GGA-PBE predicts that Na6ZnAlSn [Cm] (1 + 1 superlattice) has an avg. NN distance (Sn) of 2.603 Å and an avg. NN distance (Al) of 2.469 Å.